formula; symmetry; functional; result
LaTi2O5F; Cm; HSE06 hybrid DFT; computed band gap 4.81 eV
Ge2Sb2TeSe2S2; P-3m1; HSE06 hybrid DFT; computed band gap 1.00 eV
CaLaAl2Si2; P-6m2; r2SCAN meta-GGA; mean atomic volume 22.7 Å³ per atom
CdSnI4; R-3m; optB86b-vdW; ΔHf -0.54 eV atom⁻¹
W3Re; Pm-3n; r2SCAN meta-GGA; "D_calc 19.45 g/cm³; energy relative to competing phases 36 meV/atom; atomisation energy per atom 7.83 eV atom⁻¹; total DOS at the Fermi energy 0.81 per eV per atom"
Nb2Te3; C2/m; r²SCAN+rVV10; computed band gap 0.00 eV
YCo2B2C; I4/mmm; DFT (PBEsol); mean atomic volume 10.4 Å³ per atom
Li(NH3)NO3; P1; vdW-DF3-opt2; D_calc 1.68 g/cm³
HgPtSeS; P21; r²SCAN+rVV10; mean atomic volume 21.7 Å³ per atom
Ba3WO5Cl2; Imm2; r2SCAN meta-GGA; high-frequency dielectric constant 3.52
Rb2CdO2; Pbcn; r2SCAN meta-GGA; magnetic moment 0.00 μ_B/atom
TiMoRe2; Fm-3m; r2SCAN meta-GGA; "constant-volume dP/dT at room temperature calculated with the r2SCAN functional 4.32 MPa/K; magnitude of the mean linear thermal expansivity αL at room temperature, calculated with r²SCAN 5.0 ×10⁻⁶ K⁻¹"